Simulation summary

At the DFT-PBEsol level, YCsO2 (P63/mmc) shows a volume of 18 Å³/atom.